Simulation summary

| formula | symmetry | case | functional | vacuum work function [eV] |
|---|---|---|---|---|
| tetragonal Ta4NiAl(102) slab | P4/mcc | treated as non-magnetic | r2SCAN | 4.1 |
| L21 ScCo2Ge(210) slab | - | - | r2SCAN | 3.8 |
| orthorhombic ErNiIr(121) slab | Imma | treated as non-magnetic | r2SCAN | 3.9 |
| Nb4AlC2 | Cmcm | (023) surface | r2SCAN | 3.7 |
| Heusler Co2FeSn | Fm-3m | (311) surface | r2SCAN | 4.2 |
| DyMnOs | Imma | (013) surface | r2SCAN | 3.7 |
| cubic Lu2IrIn(210) slab | Fm-3m | - | r2SCAN | 3.5 |
| orthorhombic La3Ni3Al(021) slab | Cmcm | treated as non-magnetic | r2SCAN | 2.6 |
| HfNi2Si3 | I4/mmm | (118) surface, no spin | r2SCAN | 4.7 |
| hexagonal Os2B3(10-10) slab | P63/mmc | - | r2SCAN | 5.2 |
| cubic Ta3Re(110) slab | Fm-3m | - | r2SCAN | 4.7 |
| tetragonal KSrTa2O6(101) slab | P4/mmm | - | PBEsol | 2.7 |
| orthorhombic ThRu2B2(110) slab | Fddd | - | PBEsol | 4.5 |
| ScTiO | P4/nmm | (110) surface | r2SCAN | 2.9 |
| hexagonal Ni7Sn(11-20) slab | P-6m2 | - | r2SCAN | 4.4 |
| hexagonal HoY3(0001) slab | P63/mmc | - | r2SCAN | 3.6 |